Computed values

Task: estimate the r²SCAN with HSE06 band edges result for the Mg vacancy in monoclinic MgBe₂S₃ (Cc) (remark: further charges may be stable).
Answer: unpaired electrons (charge +2) 0.00, unpaired electrons (charge 0) 0.00, unpaired electrons (charge -1) 1 and unpaired electrons (charge -2) 0.00

Task: estimate the r²SCAN with HSE06 band edges result for Co on Sc's site in Sc2Se3 (C2/m) (site 4g at 0 0.33 0).
Answer: unpaired electrons (charge 0) 0.00, unpaired electrons (charge -1) 3 and unpaired electrons (charge -2) 2